Calculated properties

orthorhombic ordered YSc0.5In0.5N2 in Cmmm, No. 65, biaxial ε∥ = -2.4%, (001) plane; r2SCAN meta-GGA (remark: doubtful); orientationally averaged electronic relative permittivity εr,∞ 8.494; directionally averaged long-wavelength refractive index 2.914
monoclinic ordered Mg0.5Cd0.25Zn0.25Se0.75S0.25 in Cm, No. 8; DFT (PBEsol); orientationally averaged electronic relative permittivity εr,∞ 5.762; directionally averaged long-wavelength refractive index 2.401